Calculated properties

S5SeZn6 in P31m, neutral Zn monovacancy (VZn) (site 2 of 3), 36-atom cell, μi = μi(pure element) by PBEsol+D3 (remark: doubtful: it includes the strain energy of another functional's geometry) => defect formation energy 4.04 eV